DFT results

Calculations on Ca2RuIrGaSi (Pmm2) (+2.25% shear strain between [010] and [100]) with PBEsol yield a theoretical band gap of 0.00 eV. Calculations on orthorhombic ordered Mo$_{0.5}$W$_{0.5}$Si$_2$ (Cmmm, no. 65) (on the lattice of MoWGe4) with r²SCAN yield a density of states within about 0.2 eV of the Fermi level of 0.082 states/eV per atom. Calculations on Ga3Al4Sb7 (R3m) with PBEsol (remark: without LO-TO splitting) yield a highest zone-center phonon frequency of 325 cm-1. With SCAN, we obtain for SrMgAu2Ge2 (P-3m1) a density of states within about 0.2 eV of the Fermi level of 0.317 states/eV per atom.